PBE gives manganese replacing mercury (next to 1 Se and 3 Te) in Hg2 Se1 Te1 in P3m1, #156 (1 in every 18 substituted) a substitution energy of -0.20 eV.

PBE predicts that zinc replacing silver (next to 10 Ag and 2 Al) in Ag1 Al1 in P2/m, #10 (1 in every 16 substituted) has a substitution energy of 0.09 eV.

r²SCAN+rVV10 gives germanium replacing nitrogen (site 6 of 6) in Al1 Ga1 N2 in P3m1, #156 (1 in every 24 substituted) a substitution energy of 6.99 eV.

r2SCAN predicts that silver on a lattice site in lithium metal in P3̄m1, #164 (1 in every 72 substituted) (remark: doubtful: it includes the strain energy of another functional's geometry) has a substitution energy of -0.39 eV.

PET-OMat-S+D3(BJ) (machine-learned potential) gives antimony replacing tellurium in wurtzite magnesium telluride (1 in every 18 substituted) a substitution energy of 1.84 eV.

optB88-vdW predicts that silver on a lattice site in scandium in Fm3̄m, #225 (1 in every 27 substituted) (remark: doubtful: it includes the strain energy of another functional's geometry) has a substitution energy of -0.20 eV.

RPBE gives nitrogen replacing oxygen (site 3 of 4) in Lu1 O7 Sc1 Si2 in C2, #5 (1 in every 21 substituted) (remark: doubtful: it includes the strain energy of another functional's geometry) a substitution energy of 4.66 eV.

SevenNet-l3i5 (machine-learned potential) predicts that oxygen replacing nitrogen (site 1 of 3) in C1 N3 Zr6 in R3, #146 (1 in every 9 substituted) has a substitution energy of -1.38 eV.

rev-vdW-DF2 gives arsenic replacing selenium (site 3 of 3) in Nb1 Se3 Te1 W1 in P3m1, #156 (-1% (0001) epitaxial strain, dopant fraction 1/12) a substitution energy of 1.41 eV.

PBEsol predicts that iron replacing platinum in half-Heusler ScPtSb in F4̄3m, #216 (1 in every 8 substituted) (remark: doubtful) has a substitution energy of 2.17 eV.

LDA predicts that lutetium replacing hafnium (next to 6 S) in Hf2 S3 Se1 in P3m1, #156 (1 in every 8 substituted) (remark: doubtful: it includes the strain energy of another functional's geometry) has a substitution energy of 0.31 eV.

PBE predicts that iron replacing nickel in B1 La1 N1 Ni1 in P4/nmm, #129 (1 in every 8 substituted) has a substitution energy of 0.16 eV.

r2SCAN predicts that tantalum replacing zirconium in Hf1 N1 Zr1 in Pmn2₁, #31 (1 in every 8 substituted) has a substitution energy of 0.65 eV.

PBEsol gives arsenic replacing silicon (site 1 of 2) in Pd1 Pt1 Si2 in P2₁/m, #11 (-3% biaxial strain in the (010) plane (indexed on the ordered cell), 1 in 16) a substitution energy of 1.03 eV.

PBEsol gives oxygen replacing nitrogen in Mo1 N2 Ta1 in P3̄m1, #164 (1 in every 18 substituted) a substitution energy of -0.85 eV.

r2SCAN predicts that Zr substituting for Ti (next to 3 Ge and 7 Si) in Ti2GeSi3 in C2 (1 in 12) (remark: doubtful: it includes the strain energy of another functional's geometry) has a substitution energy of 0.16 eV.